Computed values

monoclinic HgMg3S2SeTe [No. 8] was studied in r2SCAN meta-GGA, where its average distance from Hg to its 4 nearest neighbors equals 2.640 Å and its average distance from Mg to its 4 nearest neighbors equals 2.584 Å.

Cd2HgZnSTe3 [Amm2] was studied in r2SCAN meta-GGA, where its average distance from Hg to its 4 nearest neighbors equals 2.774 Å.

Within r2SCAN meta-GGA, Mg2Hg2S2SeTe [Cm] is found to have an average distance from Hg to its 4 nearest neighbors of 2.659 Å and an average distance from Mg to its 4 nearest neighbors of 2.583 Å.

monoclinic CdHgSe3Zn [No. 8] was studied in r2SCAN meta-GGA, where its average distance from Hg to its 4 nearest neighbors equals 2.653 Å and its average distance from Cd to its 4 nearest neighbors equals 2.631 Å.

Within DFT (PBEsol), orthorhombic Cd3HgTe4 [No. 38] is found to have an average distance from Hg to its 4 nearest neighbors of 2.829 Å.